Calculations on a sheet of Ga6TeSe5 with DFT (LDA) (remark: doubtful) yield an electron affinity of 3.89 eV.